Computed values

WCl5 adsorbed on Ge(100)-(2×1), with one H on each dimer atom, coverage 0.78 per nm², intact
functional: ωB97M-V//r2SCAN+rVV10
remark: not checked against measurements
E_slab+ads − E_slab − E_ads,free: -0.96 eV

HNMe2 adsorbed on bare Ni(100), coverage 1.04 per nm², intact
functional: rev-vdW-DF2
remark: the same calculation in r2SCAN+rVV10 missed its lab check
E_slab+ads − E_slab − E_ads,free: -1.31 eV

atomic Cl adsorbate/RuAl(110) (mixed Al/Ru termination)
functional: r2SCAN+rVV10//rev-vdW-DF2
remark: the same calculation in rev-vdW-DF2 missed its lab check; the slab's lower magnetic state isn't used
chemisorption or physisorption energy (negative if bound): -3.81 eV
formation energy w.r.t. HCl(g) + H2(g): -1.55 eV

CH2CHCCH* on Rh(100)
functional: rev-vdW-DF2
remark: this method missed its lab check
chemisorption or physisorption energy (negative if bound): -4.14 eV
formation energy w.r.t. CH4(g) + H2(g): 2.76 eV

adsorbed OH on fluorinated bixbyite-phase In2O3(111) with an F density of 10.1 nm⁻², 0.56 intact molecules per nm²
functional: HSE06-D3//r2SCAN+rVV10
remark: not checked against measurements; one of several forms of this termination; a bond of the surface opens
E_slab+ads − E_slab − E_ads,free: -1.05 eV

SiMe2(NMe2)2 adsorbed on chlorinated monoclinic HfO2(-111), with 2.3 terminal Cl and 6.9 bridging Cl per nm², 0.76 intact molecules per nm²
functional: HSE06-D3//r2SCAN+rVV10
remark: not checked against measurements
E_slab+ads − E_slab − E_ads,free: -0.65 eV

SiI3OCH3 adsorbed on Si-terminated NbSi2(10-12) precovered with 11.7 O per nm², periodic surface cell of 1.53 square nanometres
functional: r2SCAN+rVV10//rev-vdW-DF2
remark: the same calculation in rev-vdW-DF2 missed its lab check on clean surfaces; the surface itself rearranges; the layer has a lower arrangement that the search missed; may include a further rebuilding of the surface
chemisorption or physisorption energy (negative if bound): -0.85 eV

H2 adsorbed on Si-terminated C54-TiSi2(111) precovered with 10.3 Cl per nm², 1.36 nm² cell
functional: r2SCAN+rVV10//rev-vdW-DF2
remark: the same calculation in rev-vdW-DF2 missed its lab check on clean surfaces; the surface itself rearranges; the layer rearranges into a lower form than its reference; an adsorbed state may be short-lived; the layer has a lower arrangement that the search missed; may include a further rebuilding of the surface
chemisorption or physisorption energy (negative if bound): -0.08 eV
ΔΔE_ads vs. clean surface (positive = weaker binding): -0.03 eV

CO(ads) on O-precovered Ir(211) with an O areal density of 9.1 × 10^14 cm⁻², periodic surface cell of 1.09 square nanometres
functional: rev-vdW-DF2
remark: this method missed its lab check on clean surfaces; the layer has a lower arrangement that the search missed; the search may have missed a lower arrangement of the layer
chemisorption or physisorption energy (negative if bound): -1.87 eV
ΔΔE_ads vs. clean surface (positive = weaker binding): 0.59 eV

MoCp(CO)2(NO) adsorbed on Mo(321) precovered with 10.8 O per nm², periodic surface cell of 1.67 square nanometres
functional: rev-vdW-DF2
remark: this method missed its lab check on clean surfaces
chemisorption or physisorption energy (negative if bound): -3.13 eV

W(NtBu)2(NMe2)2 adsorbed on α-cristobalite SiO2(101) with 4.9 F per nm², 0.61 intact molecules per nm²
functional: rev-vdW-DF2//r2SCAN+rVV10
remark: not checked against measurements
E_slab+ads − E_slab − E_ads,free: -0.54 eV

Cl adatom on Si-terminated tetragonal MoSi2(112) at an initial Br coverage of 6.5 nm⁻², periodic surface cell of 1.24 square nanometres
functional: r2SCAN+rVV10//rev-vdW-DF2
remark: the same calculation in rev-vdW-DF2 missed its lab check on clean surfaces; the surface itself rearranges; the layer has a lower arrangement that the search missed
chemisorption or physisorption energy (negative if bound): -3.26 eV
ΔΔE_ads vs. clean surface (positive = weaker binding): 0.62 eV

O3 adsorbed on Ru(0001) precovered with 2.9 CH2CHCH2 per nm², 1.02 nm² cell
functional: r2SCAN+rVV10//rev-vdW-DF2
remark: the same calculation in rev-vdW-DF2 missed its lab check on clean surfaces; a stray imaginary mode, so a lower structure may lie near; an adsorbed state may be short-lived; it may split as it lands
chemisorption or physisorption energy (negative if bound): -4.07 eV

AlI3 on iodine-covered, Al-terminated θ-CuAl2(001) (I coverage 6.8 nm⁻²), periodic surface cell of 1.46 square nanometres
functional: optB88-vdW//rev-vdW-DF2
remark: the same calculation in rev-vdW-DF2 missed its lab check on clean surfaces; the surface itself rearranges
chemisorption or physisorption energy (negative if bound): -0.68 eV

Si2Cl6 adsorbed on Ni/Si-terminated NiSi(111) precovered with 0.6 iPr-dad per nm², 1.54 nm² cell, iPr-dad: 1,4-diisopropyl-1,4-diazabutadiene
functional: rev-vdW-DF2
remark: this method missed its lab check on clean surfaces
chemisorption or physisorption energy (negative if bound): -0.66 eV

BCl3/c(2×2)-Cl/Cu(100), θ(Cl) = 0.5 ML in fourfold hollow sites, 0.99 intact molecules per nm²
functional: rev-vdW-DF2
remark: not checked against measurements
E_slab+ads − E_slab − E_ads,free: -0.29 eV

MeOH adsorbed on bare WC(0001), ending in W, 1.14 intact molecules per nm²
functional: rev-vdW-DF2
remark: the same calculation in r2SCAN+rVV10 missed its lab check
E_slab+ads − E_slab − E_ads,free: -0.91 eV

Co(Me-amd)2 adsorbed on Si-terminated CoSi2(111) precovered with 6.1 Co per nm², 1.49 nm² cell, Me-amd: N,N'-dimethylacetamidinate
functional: optB88-vdW//rev-vdW-DF2
remark: the same calculation in rev-vdW-DF2 missed its lab check on clean surfaces
chemisorption or physisorption energy (negative if bound): -4.14 eV

HfCp(NMe2)3 adsorbed on bare wurtzite ZnO(10-10), 0.54 intact molecules per nm²
functional: rev-vdW-DF2//r2SCAN+rVV10
remark: not checked against measurements; partly dissociated, with a bond stretched by over 18%
E_slab+ads − E_slab − E_ads,free: -2.46 eV

atomic Cl adsorbed on Al/Rh-terminated RhAl(110) precovered with 4.9 I per nm², 1.01 nm² cell
functional: r2SCAN+rVV10//rev-vdW-DF2
remark: the same calculation in rev-vdW-DF2 missed its lab check on clean surfaces
chemisorption or physisorption energy (negative if bound): -2.98 eV
ΔΔE_ads vs. clean surface (positive = weaker binding): 0.71 eV

AlI3(ads) on (Al,Co)-terminated CoAl(110) with preadsorbed Al (14.3 nm⁻²), periodic surface cell of 0.91 square nanometres
functional: RPBE//rev-vdW-DF2
remark: the same calculation in rev-vdW-DF2 missed its lab check on clean surfaces
chemisorption or physisorption energy (negative if bound): -1.88 eV

atomic Cl on Al–Ni-terminated NiAl(110) in the presence of 5.3 adsorbed C2H5 per nm², periodic surface cell of 0.94 square nanometres
functional: rev-vdW-DF2
remark: this method missed its lab check on clean surfaces; the layer rearranges into a lower form than its reference
chemisorption or physisorption energy (negative if bound): -3.39 eV
ΔΔE_ads vs. clean surface (positive = weaker binding): -0.07 eV

HfCp(NMe2)3 adsorbed on GaN(0001), with NH2 on three in four of the top Ga atoms and NH3 on the rest, coverage 0.95 per nm², intact
functional: r2SCAN+rVV10
remark: not checked against measurements; the slab has an unscreened polarization field
E_slab+ads − E_slab − E_ads,free: -0.79 eV

HI adsorbed on Si-terminated TaSi2(10-12) precovered with 7.9 Si per nm², 1.53 nm² cell
functional: optB88-vdW//rev-vdW-DF2
remark: the same calculation in rev-vdW-DF2 missed its lab check on clean surfaces
chemisorption or physisorption energy (negative if bound): -0.42 eV
ΔΔE_ads vs. clean surface (positive = weaker binding): -0.05 eV